Calculated properties

WNbSe4 [P-6m2], Se-site As (next to 3 Nb), 1/16 substitution by GFN1-xTB (tight binding) => near-Fermi-level density of states (DOS, window half-width ≈ 0.4 eV) 0.624 states/eV per atom
ordered Ta0.5Nb0.5SiC2 [P3m1], Si-site In (site 1 of 2), 1/8 substitution by GGA-PBEsol => near-Fermi-level density of states (DOS, window half-width ≈ 0.4 eV) 0.345 states/eV per atom
TiNb2Mo4 [Cm], Sn substituting for Nb (14-fold site), 1 in 8 by GGA-PBE => near-Fermi-level density of states (DOS, window half-width ≈ 0.4 eV) 0.781 states/eV per atom
VNbTiWO8 [Pm] by GGA-PBE => near-Fermi-level density of states (DOS, window half-width ≈ 0.4 eV) 0.451 states/eV per atom, spin polarization near the Fermi level 37.38 %, maximum site-projected spin moment 1.764 μB
SnInAg6 [Pmm2], neutral antisite In on the Ag sublattice (site 1 of 4), 32-atom supercell by GGA-PBE => near-Fermi-level density of states (DOS, window half-width ≈ 0.4 eV) 0.334 states/eV per atom
Ni7Zr2Hf2Ge6 [Fmmm] by GGA-PBE => near-Fermi-level density of states (DOS, window half-width ≈ 0.4 eV) 0.749 states/eV per atom, Hf4Ni7Ge6–Zr4Ni7Ge6 mixing energy (Im-3m endmembers as reference) -1.621 meV/atom
Pt3Ni3Sb2 [P-4m2], neutral Sb vacancy (next to 8 Ni and 4 Pt), 32-atom cell by GGA-PBEsol => near-Fermi-level density of states (DOS, window half-width ≈ 0.4 eV) 0.760 states/eV per atom
ordered SnS1.5Te0.25Se0.25 [Pm] by PBE+D3(BJ) => near-Fermi-level density of states (DOS, window half-width ≈ 0.4 eV) 0.118 states/eV per atom, Sn2S3Se–Sn2S3Te mixing energy (Pm endmembers as reference) 2.950 meV/atom
Au5Cu3 [I4/mmm], neutral vacant Cu site (next to 10 Au and 2 Cu), 32-atom supercell by PW91 => near-Fermi-level density of states (DOS, window half-width ≈ 0.4 eV) 0.271 states/eV per atom
Hf5N5S2 [C2/m] by SCAN => near-Fermi-level density of states (DOS, window half-width ≈ 0.4 eV) 0.086 states/eV per atom
Al3CuNi [P3m1], Ni-site Co, doped with 25% cobalt by LAK => near-Fermi-level density of states (DOS, window half-width ≈ 0.4 eV) 0.226 states/eV per atom
γ′-AlCu3, neutral vacant Al site, 32-atom supercell by r²SCAN => near-Fermi-level density of states (DOS, window half-width ≈ 0.4 eV) 0.296 states/eV per atom
RuO2 [P42/mnm], neutral Ru vacancy, 24-atom cell by GGA-PBE => near-Fermi-level density of states (DOS, window half-width ≈ 0.4 eV) 0.532 states/eV per atom
ordered Hf0.4Zr0.2Ti0.4N [C2/m] by RPBE => near-Fermi-level density of states (DOS, window half-width ≈ 0.4 eV) 0.387 states/eV per atom
MoTi [Cmmm] by DFT-LDA => near-Fermi-level density of states (DOS, window half-width ≈ 0.4 eV) 1.075 states/eV per atom
rock-salt niobium carbide [Fm-3m] by r²SCAN => near-Fermi-level density of states (DOS, window half-width ≈ 0.4 eV) 0.352 states/eV per atom
Pt4Ni2Ge3 [Amm2] by AM05 => near-Fermi-level density of states (DOS, window half-width ≈ 0.4 eV) 0.335 states/eV per atom
1T-TaS2 [P-3m1] by vdW-DF2 => near-Fermi-level density of states (DOS, window half-width ≈ 0.4 eV) 0.557 states/eV per atom
iron selenide [P4/nmm], Se-site Cl, doped with 25% chlorine by LAK (remark: doubtful: the cells may be in different spin or electronic states, so their differences needn't come from the stated change) => near-Fermi-level density of states (DOS, window half-width ≈ 0.4 eV) 0.618 states/eV per atom, spin polarization near the Fermi level -16.55 %, net spin magnetic moment per cell 11.76 μB, maximum site-projected spin moment 2.935 μB
RhLaAs [I41md], As-site Si, doped with 10% silicon by GGA-PBEsol => near-Fermi-level density of states (DOS, window half-width ≈ 0.4 eV) 0.592 states/eV per atom
ordered NbAs0.5P0.5 [Imm2], As-site Si, 1/9 substitution by r²SCAN => near-Fermi-level density of states (DOS, window half-width ≈ 0.4 eV) 0.344 states/eV per atom
VAlC2 [P3m1] by GGA-PBE => near-Fermi-level density of states (DOS, window half-width ≈ 0.4 eV) 0.231 states/eV per atom
ThAu2Al2 [P4/nmm], neutral Au-on-Th antisite, 30-atom cell by optB86b-vdW => near-Fermi-level density of states (DOS, window half-width ≈ 0.4 eV) 0.446 states/eV per atom
TaHfSi4 [C2/m] by GGA-PBEsol => near-Fermi-level density of states (DOS, window half-width ≈ 0.4 eV) 0.390 states/eV per atom